DFT results

RaCuS3 (P21) by r²SCAN+rVV10 → electric field gradient (EFG) Vzz at radium nuclei 7.82 ×10²¹ V/m², EFG asymmetry (Ra) 0.25, electric field gradient (EFG) Vzz at copper nuclei -4.31 ×10²¹ V/m², EFG asymmetry (Cu) 0.05, absolute value of the nuclear quadrupole coupling constant of copper 22.9 MHz, position of the highest-frequency peak in the copper NQR spectrum 11.5 MHz
monoclinic La2CuPN (P21/m) by r2SCAN → electric field gradient (EFG) Vzz at copper nuclei 10.7 ×10²¹ V/m², EFG asymmetry (Cu) 0.28, absolute value of the nuclear quadrupole coupling constant of copper 57.0 MHz, position of the highest-frequency peak in the copper NQR spectrum 28.9 MHz, electric field gradient (EFG) Vzz at phosphorus nuclei -1.97 ×10²¹ V/m², EFG asymmetry (P) 0.20